First-principles data

V2Ag3Zn in P4/mmm, on the lattice of V2Pt3Zn by GGA-PBEsol -> density of states within about 0.2 eV of the Fermi energy 0.934 states/eV per atom, orientationally averaged unscreened plasma frequency 5.462 eV, in-plane Drude plasma frequency 6.141 eV, c-axis unscreened plasma energy 3.753 eV, orientation-averaged ρλ product 7.611 10⁻¹⁶ Ω m², basal-plane ρλ 5.898 10⁻¹⁶ Ω m²
Na2InGaH4 in Amm2 by r²SCAN -> volumetric mass density 3.016 g/cm³, mean distance to the closest neighbouring atom 1.893 Å, unit-cell parameter a 4.578 Å, b 4.978 Å, lattice parameter c 11.34 Å, ⟨d⟩ from the Na site to its 6 NNs 2.529 Å
D022 Al3Ta, +1.5% shear strain between [100] and [001] by GGA-PBEsol -> theoretical bandgap 0.00 eV [experimental value: unstrained Al3Ta (I4/mmm): band gap = 0 eV (metallic, no gap)]
Ti3Si in I4/mmm, on the lattice of Ti3Ge by r²SCAN -> electrical resistivity at 300 K 48.0 μΩ·cm
HfCdZnO4 in Amm2 by M11-L -> effective mass of electrons 0.31 m_e
Ga3La2Sc in P4/mmm by GGA-PBEsol -> mean atomic volume 23.0 Å³ per atom
Y6P3TeSe2 in C2/m, on the lattice of Sc6P3TeSe2 by r²SCAN+D3(BJ) -> density of states within about 0.4 eV of the Fermi energy 0.281 states/eV per atom
AlAgYLa in P4mm by TPSS -> density of states within about 0.2 eV of the Fermi energy 0.741 states/eV per atom, average Fermi velocity 3.040 10⁵ m/s
Sn5GeSi3C3 in Cm by GGA-PBEsol (remark: doubtful: it relaxed to a cell whose proportions differ from the given one's by over 8%) -> K_0 84 GPa
RuMn3Y2Si4 in C222 by MACE-MPA-0 (machine-learned potential) -> K_0 114 GPa
La2SeF2Cl2 in R-3m, +2.4% uniaxial strain along [1-100], other dimensions held by r²SCAN+D3(BJ) -> theoretical bandgap 3.08 eV
Ga2MgGeN4 in I-42m, -0.5% uniaxial strain along [001] by PET-OMat-S (machine-learned potential) -> lowest Γ-point phonon frequency excluding acoustic modes (imaginary reported as negative) 196.9 cm-1